rev-vdW-DF2 gives CH2CNH adsorbate on Al/Cu-terminated η2-CuAl(001) slab (axes b < c < a) a shortest bond from adsorbate C to surface Al of 2.06 Å, a shortest bond from adsorbate N to surface Al of 1.94 Å, a C-H bond length within the adsorbate of 1.10 Å, a C-C bond length within the adsorbate of 1.43 Å, a C-N bond length within the adsorbate of 1.35 Å and a N-H bond length within the adsorbate of 1.03 Å.